Calculated properties

1. monoclinic HfO<sub>2</sub> [No. 14], interstitial Mo (Mo<sub>i</sub>), overall spin moment 1 μB when the defect charge is -1, 0 μB when it is -2: DD-r2SCAN (remark: the carrier changes its orbital on the way; such barriers missed their lab check, and real ones can be far lower) classical activation energy for electron capture at charge -1, from the CC diagram 0.03 eV, non-radiative electron-capture barrier by Marcus theory, starting from charge state -1 0.02 eV